First-principles data

[r2SCAN] amorphous indium gallium zinc oxide with an atomic ratio of In:Ga:Zn = 2:1:3, O atom (bonded to 1 In, 1 Ga and 1 Zn; 3.30 Å from the defect) at an O vacancy (charge +2; the missing O was bonded to 1 Ga and 3 Zn; nearest metals Zn at 2.3 Å, Zn at 2.4 Å, Zn at 2.6 Å, Ga at 3.0 Å and Zn at 3.4 Å) (remark: such values missed their lab check; a learned potential made the glass): ¹⁷O quadrupole coupling constant (C_Q) = 5.71 MHz, quadrupolar asymmetry parameter ηQ = 0.53
[HSE06 on r2SCAN geometries] amorphous indium gallium zinc oxide with an atomic ratio of In:Ga:Zn = 5:1:6, O atom (bonded to 2 In and 2 Zn; 3.22 Å from the defect) at an O vacancy with one H 2.6 Å away (charge -1; as H on metal; the missing O was bonded to 2 In and 2 Zn; the metals nearest to the vacant site are In at 1.6 Å, In at 1.9 Å, Zn at 2.6 Å, Zn at 2.7 Å and Zn at 2.9 Å) (remark: such values missed their lab check; a learned potential made the glass; it may ionize in a larger cell; metals trap two of the electrons, and in HSE06 such forms are almost never as stable as charge +1): ¹⁷O quadrupole coupling constant (C_Q) = 2.13 MHz
[r2SCAN with semicore states] amorphous In-Zn oxide (In:Zn = 2:1), O atom (bonded to 3 In at 2.09 to 2.11 Å), defect-free, quenched sample 4 (remark: such values missed their lab check; a learned potential made the glass): ¹⁷O quadrupole coupling constant (C_Q) = 4.46 MHz
[r2SCAN] amorphous indium-zinc oxide (1:5 In:Zn), O atom (bonded to 2 In and 2 Zn; 3.67 Å from the defect) at an O vacancy (charge 0; the missing O was bonded to 1 In and 3 Zn; nearest metals Zn at 1.7 Å, In at 1.8 Å, Zn at 2.1 Å, Zn at 2.2 Å and Zn at 3.2 Å) (remark: such values missed their lab check; a learned potential made the glass; includes a lasting rearrangement of the glass): ¹⁷O quadrupole coupling constant (C_Q) = 3.63 MHz, quadrupolar asymmetry parameter ηQ = 0.72
[LAK on r2SCAN geometries] amorphous gallium-zinc oxide (1:5 Ga:Zn), O atom (bonded to 4 Zn; 3.41 Å from the defect) at an O vacancy holding one H (charge +1; as H on metal; the missing O was bonded to 1 Ga and 3 Zn; nearest metals Zn at 1.7 Å, Zn at 2.1 Å, Zn at 2.2 Å, Ga at 3.0 Å and Zn at 3.4 Å) (remark: such values missed their lab check; a learned potential made the glass): ¹⁷O quadrupole coupling constant (C_Q) = -1.47 MHz
[LAK on r2SCAN geometries] amorphous indium-zinc oxide (1:3 In:Zn), O atom (bonded to 1 In and 3 Zn at 1.96 to 2.37 Å), pristine structure from quench run 6 (remark: such values missed their lab check; a learned potential made the glass): ¹⁷O quadrupole coupling constant (C_Q) = -1.85 MHz
[r2SCAN] amorphous gallium-zinc oxide (2:1 Ga:Zn), O atom (bonded to 3 Ga; to 2 Ga and 1 Zn without the defect; 2.86 Å from the defect) at an O vacancy (charge 0; the missing O was bonded to 3 Ga; nearest metals Ga at 1.4 Å, Ga at 1.9 Å, Ga at 2.7 Å, Zn at 3.2 Å and Ga at 3.5 Å) (remark: such values missed their lab check; a learned potential made the glass): ¹⁷O quadrupole coupling constant (C_Q) = 5.20 MHz, quadrupolar asymmetry parameter ηQ = 0.14
[r2SCAN] amorphous indium-gallium oxide (3:1 In:Ga), O atom (bonded to 2 In and 1 Ga; 3.01 Å from the defect) at interstitial H (charge +1; as a hydroxyl; nearest metals Ga at 2.4 Å, In at 2.6 Å, In at 2.7 Å, In at 3.4 Å and In at 3.6 Å) (remark: such values missed their lab check; a learned potential made the glass): ¹⁷O quadrupole coupling constant (C_Q) = 6.00 MHz, quadrupolar asymmetry parameter ηQ = 0.58